Simulation summary

Q: What does PBE0-D3(BJ) give for gaseous W(CO)4?
A: The shortest W-C distance, centre to ligand is 1.912 Å, the longest W–C coordination distance at the W center is 2.030 Å, the q(W) of the central atom, IAO is 0.26 e and the q_Bader(W), central atom is 1.35 e.

Q: What does ωB97X-D3(BJ) give for gaseous WCp(CO)2⁻ (triplet, anion of: dicarbonyl(cyclopentadienyl)tungsten) (remark: a ground state's spin is unsure)?
A: The min. W-C distance (centre to ligand) is 1.937 Å, the longest W–C distance from the central atom to a ligand is 2.420 Å, the C–W–C interatomic angle is 97 deg, the minimum C–W–Cp angle is 126 deg and the largest C–W–Cg angle (Cg = Cp ring centroid) is 138 deg.